Computed values

Al4P3As (P-4m2), biaxially strained by +1.5% in the (001) plane / HSE06@PBE / calculated minimum direct band gap 2.103 eV
HgZn3S3Se (P3m1) / RPBE / calculated minimum direct band gap 1.022 eV
LaYAl2O6 (R32), -1.5% biaxial strain in the (0001) plane / GW (G₀W₀@PBE) / calculated minimum direct band gap 6.798 eV
InGaSe2, sheet, +0.8% uniaxial strain along a shortest lattice vector / HSE06@PBE / calculated minimum direct band gap 2.561 eV
alpha-WO3 (P4/nmm), +2.25% strain along [001], no Poisson relaxation / GW (G₀W₀@PBE) / calculated minimum direct band gap 1.159 eV; vs lab value: unstrained WO3 (P21/c): smallest direct gap = 3.5 eV (direct optical gap, photoelectrochemical)
V2MnCoSb2 (R3m) / r²SCAN / calculated minimum direct band gap 0.362 eV
SnSi2O6 (C2), at 3 GPa / PBE0 / calculated minimum direct band gap 6.125 eV
wurtzite AlP (P63mc) / GW (G₀W₀@PBE) / calculated minimum direct band gap 3.425 eV; vs lab value: AlP (zincblende, F-43m): smallest direct gap = 3.58 eV (300 K)
TiSiC2 (P63mc), +3% strain along [0001], no Poisson relaxation / PBE0 / calculated minimum direct band gap 2.691 eV
WSnO5 (Pmn21) / PBE0@PBE / calculated minimum direct band gap 3.601 eV
Al2InYO6 (R32) / LDA / calculated minimum direct band gap 2.087 eV
phenacite-type Ge3N4 / HSE06 / calculated minimum direct band gap 3.465 eV
Mo2SSe3 (P3m1) / MS2 / calculated minimum direct band gap 1.166 eV
ScGa2AlO6 (R3) / HSE06 / calculated minimum direct band gap 6.013 eV
SnSiO4 (Cc) / HSE06 / calculated minimum direct band gap 4.584 eV
Na6AsBi (P-6m2) / r²SCAN / calculated minimum direct band gap 0.246 eV